Calculated properties

According to HSE06 on r2SCAN geometries, an O atom (bonded to 1 In and 2 Ga; 3.70 Å from the defect) at an O vacancy (charge 0; the missing O was bonded to 3 Ga; nearest metals Ga at 1.5 Å, Ga at 1.7 Å, Ga at 2.5 Å, Ga at 3.3 Å and Ga at 3.5 Å) in amorphous multicomponent oxide with In, Ga and Zn cations in a mole ratio of 1:4:1 (remark: such values missed their lab check; a learned potential made the glass) has a ¹⁷O quadrupole coupling constant (C_Q) of 5.04 MHz. At the r2SCAN level, an O atom (bonded to 1 In, 1 Ga and 1 Zn; 2.60 Å from the defect) at interstitial H (charge +1; as a hydroxyl; nearest metals Ga at 2.6 Å, Ga at 2.6 Å, In at 2.7 Å, Zn at 2.8 Å and Ga at 2.8 Å) in amorphous multicomponent oxide with In, Ga and Zn cations in a mole ratio of 2:3:1 (remark: such values missed their lab check; a learned potential made the glass; includes a lasting rearrangement of the glass) shows a ¹⁷O quadrupole coupling constant (C_Q) of 4.12 MHz and an asymmetry η_Q of the quadrupole coupling tensor of 0.18. According to r2SCAN, an O atom (bonded to 4 In; 2.81 Å from the defect) at an O vacancy (charge +2; the missing O was bonded to 3 In; nearest metals In at 2.3 Å, In at 2.3 Å, In at 2.4 Å, Zn at 3.1 Å and In at 3.6 Å) in amorphous In-Zn oxide (In:Zn = 2:1) (remark: such values missed their lab check; a learned potential made the glass) has a ¹⁷O quadrupole coupling constant (C_Q) of 1.53 MHz and an asymmetry η_Q of the quadrupole coupling tensor of 0.52. At the LAK on r2SCAN geometries level, an O atom (bonded to 4 Zn at 1.95 to 2.02 Å) in indium zinc oxide (amorphous, 1 In per 2 Zn) (defect-free, melt-quenched sample 3) (remark: such values missed their lab check; a learned potential made the glass) shows a ¹⁷O quadrupole coupling constant (C_Q) of 2.52 MHz. At the HSE06 on r2SCAN geometries level, an O atom (bonded to 3 In and 1 Zn; 3.33 Å from the defect) at an O vacancy holding two H (charge 0; as two H on metals; the missing O was bonded to 3 In; nearest metals In at 1.8 Å, In at 2.2 Å, In at 2.3 Å, In at 3.1 Å and In at 3.3 Å) in indium zinc oxide (amorphous, 5 In per 1 Zn) (remark: such values missed their lab check; a learned potential made the glass; includes a lasting rearrangement of the glass) shows a ¹⁷O quadrupole coupling constant (C_Q) of 2.41 MHz. At the LAK on r2SCAN geometries level, an O atom (bonded to 1 Ga and 2 Zn; to 2 Ga and 2 Zn without the defect; 2.23 Å from the defect) at an O vacancy (charge 0; the missing O was bonded to 1 Ga and 3 Zn; nearest metals Ga at 1.4 Å, Zn at 2.0 Å, Zn at 2.4 Å, Zn at 2.5 Å and Ga at 3.4 Å) in gallium zinc oxide (amorphous, 1 Ga per 2 Zn) (remark: such values missed their lab check; a learned potential made the glass; includes a lasting rearrangement of the glass) shows a ¹⁷O quadrupole coupling constant (C_Q) of 5.01 MHz. According to LAK on r2SCAN geometries, an O atom (bonded to 1 Ga and 2 Zn; 3.51 Å from the defect) at interstitial H (charge -1; as a hydroxyl; nearest metals Zn at 2.6 Å, Zn at 2.6 Å, Zn at 2.6 Å, Ga at 2.7 Å and Zn at 2.7 Å) in amorphous In-Ga-Zn oxide (In:Ga:Zn = 1:3:6) (remark: such values missed their lab check; a learned potential made the glass; metals trap two of the electrons, and in HSE06 such forms are almost never as stable as charge +1; includes a lasting rearrangement of the glass) has a ¹⁷O quadrupole coupling constant (C_Q) of -4.74 MHz. At the LAK on r2SCAN geometries level, an O atom (bonded to 3 Ga at 1.82 to 1.90 Å) (the higher in coupling of 2 such) in indium gallium oxide (amorphous, 1 In per 5 Ga) (defect-free, melt-quenched sample 4) (remark: such values missed their lab check; a learned potential made the glass) shows a ¹⁷O quadrupole coupling constant (C_Q) of 4.60 MHz. According to HSE06 on r2SCAN geometries, an O atom (bonded to 2 Ga and 1 Zn; 2.86 Å from the defect) at an O vacancy holding one H (charge +1; as H on metal; the missing O was bonded to 3 Ga; nearest metals Ga at 1.9 Å, Ga at 2.0 Å, Ga at 2.1 Å, Ga at 3.0 Å and Ga at 3.5 Å) in gallium zinc oxide (amorphous, 5 Ga per 1 Zn) (remark: such values missed their lab check; a learned potential made the glass) has a ¹⁷O quadrupole coupling constant (C_Q) of 6.04 MHz. According to LAK on r2SCAN geometries, an O atom (bonded to 3 In and 1 Ga at 2.05 to 2.16 Å) in indium gallium oxide (amorphous, 3 In per 1 Ga) (defect-free, melt-quenched sample 6) (remark: such values missed their lab check; a learned potential made the glass) has a ¹⁷O quadrupole coupling constant (C_Q) of -1.75 MHz. According to r2SCAN with semicore states, an O atom (bonded to 3 Ga at 1.84 to 1.92 Å) in amorphous In-Ga oxide (In:Ga = 1:2) (defect-free, quenched sample 3) (remark: such values missed their lab check; a learned potential made the glass) has a ¹⁷O quadrupole coupling constant (C_Q) of 7.05 MHz. At the HSE06 on r2SCAN geometries level, an O atom (bonded to 4 In; 2.47 Å from the defect) at interstitial H (charge +1; as a hydroxyl; nearest metals In at 2.5 Å, In at 2.6 Å, In at 2.6 Å, In at 2.8 Å and In at 3.1 Å) in amorphous In-Ga-Zn oxide (In:Ga:Zn = 10:1:1) (remark: such values missed their lab check; a learned potential made the glass; includes a lasting rearrangement of the glass) shows a ¹⁷O quadrupole coupling constant (C_Q) of 3.63 MHz. According to r2SCAN, an O atom (bonded to 2 In, 1 Ga and 1 Zn; 3.15 Å from the defect) at interstitial H (charge -1; as H on metal; nearest metals In at 1.8 Å, In at 1.9 Å, Zn at 3.0 Å, In at 3.2 Å and Ga at 3.2 Å) in amorphous multicomponent oxide with In, Ga and Zn cations in a mole ratio of 3:2:1 (remark: such values missed their lab check; a learned potential made the glass; usually not the lowest form at this charge; includes a lasting rearrangement of the glass) has a ¹⁷O quadrupole coupling constant (C_Q) of -2.15 MHz and an asymmetry η_Q of the quadrupole coupling tensor of 0.87. According to HSE06 on r2SCAN geometries, an O atom (bonded to 2 In and 2 Zn; 3.94 Å from the defect) at an O vacancy holding two H (charge +2; as one H on metal and a hydroxyl; the missing O was bonded to 4 In; nearest metals In at 2.2 Å, In at 2.2 Å, In at 2.5 Å, Zn at 3.0 Å and In at 3.1 Å) in amorphous In-Ga-Zn oxide (In:Ga:Zn = 2:1:3) (remark: such values missed their lab check; a learned potential made the glass; includes a lasting rearrangement of the glass) has a ¹⁷O quadrupole coupling constant (C_Q) of 2.11 MHz. According to r2SCAN, an O atom (bonded to 2 Ga and 1 Zn; 3.53 Å from the defect) at interstitial H (charge -1; as H on metal; nearest metals Ga at 1.6 Å, Zn at 2.3 Å, Zn at 2.4 Å, Ga at 2.7 Å and Zn at 3.1 Å) in amorphous multicomponent oxide with In, Ga and Zn cations in a mole ratio of 1:3:2 (remark: such values missed their lab check; a learned potential made the glass; usually not the lowest form at this charge) has a ¹⁷O quadrupole coupling constant (C_Q) of 5.60 MHz and an asymmetry η_Q of the quadrupole coupling tensor of 0.49. At the LAK on r2SCAN geometries level, an O atom (bonded to 2 In and 1 Zn; to 2 In and 2 Zn without the defect; 2.31 Å from the defect) at an O vacancy (charge 0; the missing O was bonded to 2 In and 2 Zn; nearest metals In at 1.2 Å, Zn at 2.0 Å, In at 2.5 Å, Zn at 2.7 Å and Zn at 3.6 Å) in indium zinc oxide (amorphous, 1 In per 5 Zn) (remark: such values missed their lab check; a learned potential made the glass) shows a ¹⁷O quadrupole coupling constant (C_Q) of 4.54 MHz. According to HSE06 on r2SCAN geometries, an O atom (bonded to 2 In and 1 Ga; 2.81 Å from the defect) at an O vacancy holding two H (charge 0; as two H on metals; the missing O was bonded to 2 In and 2 Ga; nearest metals In at 1.9 Å, Ga at 2.1 Å, In at 2.1 Å, Ga at 2.9 Å and Ga at 3.4 Å) in indium gallium oxide (amorphous, 2 In per 1 Ga) (remark: such values missed their lab check; a learned potential made the glass; includes a lasting rearrangement of the glass) has a ¹⁷O quadrupole coupling constant (C_Q) of 5.04 MHz. According to r2SCAN, an O atom (bonded to 1 In, 1 Ga and 2 Zn; 3.27 Å from the defect) at an O vacancy (charge 0; the missing O was bonded to 1 Ga and 2 Zn; nearest metals Zn at 1.6 Å, Ga at 1.6 Å, Zn at 2.1 Å, Zn at 3.3 Å and Ga at 3.3 Å) in amorphous multicomponent oxide with In, Ga and Zn cations in a mole ratio of 1:1:2 (remark: such values missed their lab check; a learned potential made the glass; includes a lasting rearrangement of the glass) has a ¹⁷O quadrupole coupling constant (C_Q) of -2.30 MHz and an asymmetry η_Q of the quadrupole coupling tensor of 0.65. According to r2SCAN, an O atom (bonded to 3 In; 2.95 Å from the defect) at an O vacancy with one H 2.5 Å away (charge -1; as H on metal; the missing O was bonded to 4 In; the metals nearest to the vacant site are In at 1.9 Å, In at 2.0 Å, In at 2.5 Å, In at 2.7 Å and Ga at 3.6 Å) in amorphous InGaZnO4 of low density (5.53 g/cm³) (remark: such values missed their lab check; a learned potential made the glass; metals trap two of the electrons, and in HSE06 such forms are almost never as stable as charge +1; includes a lasting rearrangement of the glass) has a ¹⁷O quadrupole coupling constant (C_Q) of 3.58 MHz and an asymmetry η_Q of the quadrupole coupling tensor of 0.52. According to LAK on r2SCAN geometries, an O atom (bonded to 2 Ga and 1 Zn; 2.77 Å from the defect) at an O vacancy (charge 0; the missing O was bonded to 2 Ga and 1 Zn; nearest metals Ga at 1.7 Å, Zn at 1.7 Å, Ga at 2.4 Å, Ga at 3.2 Å and Ga at 3.5 Å) in gallium zinc oxide (amorphous, 2 Ga per 1 Zn) (remark: such values missed their lab check; a learned potential made the glass; the sign means little, as η is near 1) has a ¹⁷O quadrupole coupling constant (C_Q) of -5.12 MHz. According to LAK on r2SCAN geometries, an O atom (bonded to 3 In and 1 Zn at 2.07 to 2.32 Å) in amorphous multicomponent oxide with In, Ga and Zn cations in a mole ratio of 3:1:1 (defect-free, melt-quenched sample 7) (remark: such values missed their lab check; a learned potential made the glass) has a ¹⁷O quadrupole coupling constant (C_Q) of 2.27 MHz. According to r2SCAN, an O atom (bonded to 2 Ga and 2 Zn; 3.34 Å from the defect) at an O vacancy holding one H (charge +1; as H on metal; the missing O was bonded to 2 Ga and 1 Zn; nearest metals Zn at 1.9 Å, Ga at 2.0 Å, Ga at 3.1 Å, Zn at 3.3 Å and Zn at 3.5 Å) in amorphous Ga-Zn oxide (Ga:Zn = 1:1) (remark: such values missed their lab check; a learned potential made the glass; the sign means little, as η is near 1) has a ¹⁷O quadrupole coupling constant (C_Q) of -2.57 MHz and an asymmetry η_Q of the quadrupole coupling tensor of 0.90. At the HSE06 on r2SCAN geometries level, an O atom (neighbours Ga at 1.90 Å (which has 4 O), Ga at 1.94 Å (4 O), Ga at 2.03 Å (6 O), In at 2.38 Å (6 O); 3.9 Å from the defect) at an O vacancy (charge +2; the missing O was bonded to 3 Ga; nearest metals Ga at 2.2 Å, Ga at 2.2 Å, Ga at 2.8 Å, Ga at 2.9 Å and Ga at 3.5 Å) in indium gallium oxide (amorphous, 1 In per 1 Ga) (remark: such values missed their lab check; a learned potential made the glass) shows a ¹⁷O quadrupole coupling constant (C_Q) of 3.42 MHz and an asymmetry η_Q of the quadrupole coupling tensor of 0.46. According to HSE06 on r2SCAN geometries, an O atom (bonded to 4 Zn; 2.84 Å from the defect) at an O vacancy with one H 3.2 Å away (charge -1; as H on metal; the missing O was bonded to 4 Zn; the metals nearest to the vacant site are Zn at 1.5 Å, Zn at 1.6 Å, Zn at 2.0 Å, Zn at 2.7 Å and Zn at 3.2 Å) in indium zinc oxide (amorphous, 1 In per 3 Zn) (remark: such values missed their lab check; a learned potential made the glass; it may ionize in a larger cell; metals trap two of the electrons, and in HSE06 such forms are almost never as stable as charge +1; the sign means little, as η is near 1) has a ¹⁷O quadrupole coupling constant (C_Q) of -2.20 MHz.